Simulation summary

single Hf atom on free-standing monolayer 1H-MoSe2 with one Se of the top layer substituted by O, relaxed adsorption configuration, approached from below
functional: r2SCAN+rVV10
Bader charge on the Hf atom: 1.42 e
site-projected moment of Hf (Hirshfeld scheme): 0.44 μB
net magnetic moment (spin): 2 μB
d_min(Hf–Se): 2.39 Å
d_min(Hf–Mo): 2.71 Å